First-principles data

| Compound | Space group | Case | Theory | Remark | Result |
|---|---|---|---|---|---|
| MgLu2TiO6 | R-3 | - | HSE06 | - | a 5.439 Å; cell length c 13.40 Å; density 7.519 g/cm³; avg. NN distance rNN 2.005 Å; minimum distance between any two atoms 1.949 Å |
| Mg2LaPd2 | I4/mmm | - | vdW-DF3-opt2 | - | theoretical bandgap energy 0.00 eV |
| Ta5Se2 | - | sheet | PBEsol | - | vacuum work function 3.86 eV |
| Sc2TiRu3Si3 | Amm2 | - | PBEsol | - | DOS within ~0.2 eV of EF 0.369 states/eV per atom; VRH shear modulus G 101.8 GPa; Young's modulus E in the Hill approximation 258.0 GPa; Voigt-Reuss-Hill Poisson ratio ν_VRH 0.267; isotropic aggregate VP 6.955 km s⁻¹; transverse elastic wave velocity in the polycrystal 3.924 km s⁻¹ |
| Sr3CaSn2O8 | Amm2 | - | WC | - | theoretical bandgap energy 2.70 eV |
| Al5In2GaSb4As4 | P1 | - | PBEsol+D3(BJ) | doubtful: the gap is so narrow that the bands may be inverted | conduction-band effective mass 0.30 m_0 |
| Pt2CuAl2 | P4/mbm | Ir substituting for Pt, 1 in 12 | r2SCAN+rVV10 | - | substitutional energy 0.33 eV |
| Zr2Nb (100) surface | P4/nmm | d_slab = 8.3 Å | optPBE-vdW | - | vacuum work function 3.52 eV |